{"compound": "alpha-gallium nitride", "system": "nearest-neighbor Mg_Ga–v_N pair, charge state +2", "method": "DFT (r2SCAN)", "remark": "such values missed their lab check", "initial-state N 1s binding-energy shift from the perfect crystal (mean over 2 atoms 2.4 Å from the defect's centre, the lower in value of 2 sorts there) [eV]": 0.00, "initial-state N 1s binding-energy shift from the perfect crystal (one atom 2.4 Å from the defect's centre, the higher in value of 2 sorts there) [eV]": 0.08, "initial-state N 1s binding-energy shift from the perfect crystal (mean over 3 atoms 3.4 Å from the defect's centre) [eV]": 1.10, "initial-state N 1s binding-energy shift from the perfect crystal (mean over 2 atoms 4.2 Å from the defect's centre) [eV]": 1.12}
{"compound": "BN", "space_group": "F-43m", "system": "C on N's site next to interstitial H, charge 0", "method": "DFT (r2SCAN)", "remark": "such values missed their lab check", "initial-state N 1s binding-energy shift from the perfect crystal (mean over 2 atoms 2.2 Å from the defect's centre) [eV]": 0.15, "initial-state N 1s binding-energy shift from the perfect crystal (mean over 2 atoms 2.3 Å from the defect's centre) [eV]": 0.12, "initial-state N 1s binding-energy shift from the perfect crystal (mean over 2 atoms 2.9 Å from the defect's centre) [eV]": -0.12, "initial-state N 1s binding-energy shift from the perfect crystal (mean over 2 atoms 3.0 Å from the defect's centre) [eV]": -0.10}
{"compound": "wurtzite AlN", "space_group": "P63mc", "system": "Ge on Al's site next to interstitial H, charge 0", "method": "DFT (r2SCAN)", "remark": "such values missed their lab check", "initial-state N 1s binding-energy shift from the perfect crystal (mean over 2 atoms 1.9 Å from the defect's centre, the lower in value of 2 sorts there) [eV]": 0.41, "initial-state N 1s binding-energy shift from the perfect crystal (one atom 1.9 Å from the defect's centre, the higher in value of 2 sorts there) [eV]": 0.63, "initial-state N 1s binding-energy shift from the perfect crystal (mean over 2 atoms 2.8 Å from the defect's centre) [eV]": -0.11, "initial-state N 1s binding-energy shift from the perfect crystal (one atom 2.9 Å from the defect's centre, the lower in value of 2 sorts there) [eV]": -0.34, "initial-state N 1s binding-energy shift from the perfect crystal (one atom 2.9 Å from the defect's centre, the higher in value of 2 sorts there) [eV]": 0.59}
{"compound": "beta-Si3N4", "space_group": "P63/m", "system": "Mg on Si's site next to O on N's site, charge -1, on the N site with 3 Si at 1.73 Å", "method": "DFT (r2SCAN)", "remark": "such values missed their lab check", "initial-state N 1s binding-energy shift from the perfect crystal (mean over 2 atoms 3.1 Å from the defect's centre) [eV]": -0.21, "initial-state Si 2p binding-energy shift from the perfect crystal (mean over 2 atoms 3.1 Å from the defect's centre) [eV]": -1.04, "initial-state N 1s binding-energy shift from the perfect crystal (mean over 2 atoms 3.4 Å from the defect's centre) [eV]": -0.17, "initial-state Si 2p binding-energy shift from the perfect crystal (one atom 3.5 Å from the defect's centre) [eV]": -0.98, "initial-state N 1s binding-energy shift from the perfect crystal (one atom 3.6 Å from the defect's centre) [eV]": -0.28, "initial-state Si 2p binding-energy shift from the perfect crystal (mean over 2 atoms 3.7 Å from the defect's centre) [eV]": -1.00}